Calculated properties

compound	symmetry	method	result
WOF₄	I4	r2SCAN+rVV10	cohesion energy calculated with SO coupling 5.21 eV atom⁻¹
SrMn(SeO₄)₂	R3̄	r2SCAN+U and HSE06	strongest infrared line wavenumber 850 cm-1; band strength A of the most intense IR absorption 1933 km/mol; total IR intensity 4986 km/mol; max. polar LO freq. 914 cm-1